Calculated properties

crystal	symmetry	case	theory	remark	result
β-Si₃N₄	No. 176	P-on-Si substitution adjacent to a P-on-Si substitution (P_Si–P_Si), charge -1, spin 1/2, about C1 symmetry, nucleus: P with 2 N at 1.73 to 1.76 Å, part of the defect and with the most spin	DD-PBE0 on HSE06 geometries	this charge is never the stable one; the isotropic part lacks core polarization	A_iso(³¹P) 324 MHz; anisotropic part of the ³¹P hyperfine tensor, (A∥ − a_iso)/2 263 MHz
the sublimation 1/2 Ga2Br6(s) → GaBr3(g)	-	molecular crystal, space group P21/c, 2 formula units per primitive cell	r²SCAN-D4//rev-vdW-DF2	the same calculation in rev-vdW-DF2 missed its lab check on differences between like compounds	static sublimation energy without vibrational contributions 89.7 kJ mol⁻¹; molar sublimation enthalpy Δ_subH_m(298 K) 84.8 kJ mol⁻¹
bare ruthenium(0001)	-	reaction HfCp(NMe2)3 → Hf(C5H5)(NMe2)2* + NMe2* (HfCp(NMe2)3 = (cyclopentadienyl)tris(dimethylamido)hafnium) at a full inhibitor layer of C6H6 (bound by C6H6 → C6H6*; 2.5 per nm²), 1.57 nm² supercell	r²SCAN+rVV10	includes a rearrangement of the surface; the inhibitors move aside, over an unknown barrier	atoms-in-molecules (AIM) charge of the reacting Ru atom at the transition state 0.21 e; atoms-in-molecules (AIM) charge of the reacting Hf atom at the transition state 2.27 e; atoms-in-molecules (AIM) charge of the reacting N atom at the transition state -1.11 e
amorphous SiO₂ with 4.1 OH/nm²	-	reaction Mo(cht)(CO)3 → Mo(cht)(CO)2* + CO (Mo(cht)(CO)3 = tricarbonyl(cycloheptatriene)molybdenum), 1.45 nm² supercell	HSE06-D3(BJ)//r²SCAN+rVV10	not checked against measurements; one patch of a glass that a learned potential made; the slab has a lower form	ΔE, separated reactants → adsorbed products 0.43 eV; reaction energy from the separated reactants to the separated products 0.58 eV; by-product desorption energy 0.15 eV
Cu₂O(100) with bridging OH at an areal density of 5.6/nm², standing in for copper's native oxide	-	reaction [C4H9O3P]H* + MoCl5 → [C4H9O3P]MoCl4* + HCl at a full inhibitor layer of butylphosphonic acid (bound by BuPO3H2 + OH* → PC4H10O3* + H2O; 5.6 per nm²), 1.43 nm² supercell	optB88-vdW//r²SCAN+rVV10	not checked against measurements; from a constrained structure, not a true saddle	transition-state level, with the zero of energy at the separated reactants 4.35 eV
rutile TiO2	-	(110) film strained 25% of the way to the lattice of RhO2, space group Ima2	GGA-PBEsol	not checked against measurements; its symmetry isn't settled	deformation energy vs. the unstressed lattice 5.4 meV per formula unit; in-plane stress (σ_xx + σ_yy)/2 (tensile positive) 1.6 GPa; in-plane lattice-mismatch strain via basal parameter a (negative if compressive) -0.68 %; in-plane epitaxial strain applied through c (positive for tension) 1.19 %
B2 AuZn	-	monocrystalline, zero surface specularity, mean over crystallographic orientations	r²SCAN + a Boltzmann size-effect model	not checked against measurements; its bulk resistivity comes from a calculation that missed its lab check; the phonons aren't converged; the lattice has imaginary phonons at 295 K in one or more functionals	resistivity of a 5 nm wide square wire at 295 K 27.0 μΩ·cm; resistivity of a 10 nm wide square wire at 295 K 18.7 μΩ·cm; resistivity of a 20 nm wide square wire at 295 K 14.5 μΩ·cm; resistivity of a 50 nm wide square wire at 295 K 12.0 μΩ·cm
Mo(110)/a-SiO₂/Mo(110) MIM structure with 1.8 added oxygen atoms per nm²	-	model's 5 O atoms bonded to two Mo and one Si in the amorphous SiO2 in a stack	PBEsol on r²SCAN geometries	atoms' shifts narrowly missed their lab check; one small model of the interface; the stack has a lower, rebuilt form; the shift's zero is unsure by a few tenths of an eV	site-averaged initial-state O 1s XPS shift relative to the mean line 3 to 5.5 Å away from the metal in amorphous SiO₂ 0.31 eV; minimum initial-state O 1s binding energy minus the mean value in the amorphous SiO₂ layer 3–5.5 Å from the metal 0.08 eV; maximum initial-state ΔE_B(O 1s) relative to the mean E_B at 3–5.5 Å from the metal in amorphous SiO₂ 0.40 eV